Calculated properties

| Compound | Symmetry | Theory | Result |
|---|---|---|---|
| Cu6GaSn | Pmm2 | r²SCAN | electrons per atom (filled shells, Cu 3d) 9.8; band centre from the Fermi level (filled shells, Cu 3d) -3.34 eV; electrons per atom (filled shells, Ga 4s) 1.4; band centre from the Fermi level (filled shells, Ga 4s) -7.10 eV; electrons per atom (filled shells, Ga 4p) 2.9; band centre from the Fermi level (filled shells, Ga 4p) -3.83 eV |
| MnYbGe | Pnma | r²SCAN | electrons per atom (filled shells, Ge 4s) 1.3; band centre from the Fermi level (filled shells, Ge 4s) -8.95 eV; electrons per atom (filled shells, Ge 4p) 3.4; band centre from the Fermi level (filled shells, Ge 4p) -2.65 eV |
| BaMgS2 | P21/c | r2SCAN+rVV10 | electrons per atom (filled shells, Ba 5p) 6.0; band centre from the valence band top (filled shells, Ba 5p) -12.19 eV; electrons per atom (filled shells, S 3p) 5.4; band centre from the valence band top (filled shells, S 3p) -1.92 eV |
| TiNi9Al2 | P4/mmm | r²SCAN | electrons per atom (filled shells, Ti 3d) 3.0; band centre from the Fermi level (filled shells, Ti 3d) -2.74 eV; electrons per atom (filled shells, Ni 3d) 8.9; band centre from the Fermi level (filled shells, Ni 3d) -2.09 eV; electrons per atom (filled shells, Al 3p) 2.4; band centre from the Fermi level (filled shells, Al 3p) -4.35 eV |